WCaPb2O6 [#225]
functional: HSE06@PBE
theoretical direct band gap: 4.064 eV

rock-salt cobaltous oxide [#225]
functional: MACE-MPA-0 (machine-learned potential)
remark: not the ground state
Hill-averaged shear modulus G_H: 80.05 GPa
VRH Young's modulus: 203.2 GPa
elastic stiffness constant C11: 258.1 GPa
elastic stiffness constant C12: 91.36 GPa
elastic stiffness constant C44: 77.90 GPa
lab value: shear modulus = 72 GPa (polycrystal, 298 K), Young's modulus = 170 GPa, C11 = 261.23 GPa (single crystal, 298 K), C12 = 146.99 GPa (single crystal, 298 K), C44 = 80 GPa (NaCl structure, single crystal)

NbMnAs2 [#164], +1% isotropic strain within the (0001) plane
functional: PBEsol
V/N: 15.9 Å³ per atom

rhombohedral BaTiO3 [R3m]
functional: HSEsol
theoretical E_g: 3.71 eV
lab value: BaTiO3 (tetragonal, P4mm): band gap = 3.3 eV

AlIn2SbAs2 [#119], -1% isotropic strain within the (001) plane
functional: PBE
remark: without LO-TO splitting
ω_max(Γ): 321 cm-1

CdGeBr6, sheet
functional: r2SCAN
a-axis lattice constant: 6.737 angstrom
mean NN distance: 2.537 angstrom
thickness between the outermost atoms: 2.956 angstrom

Ta2GeTe [#44], -1.5% isotropic strain within the (010) plane
functional: TPSS
mean density of states in a window of roughly ±0.2 eV centred on E_F: 0.242 states/eV per atom
avg. Fermi velocity v_F: 3.660 10⁵ m/s

NbSi4C3Ge2 [#156], under 6 GPa
functional: PBEsol
mean density of states in a window of roughly ±0.2 eV centred on E_F: 0.369 states/eV per atom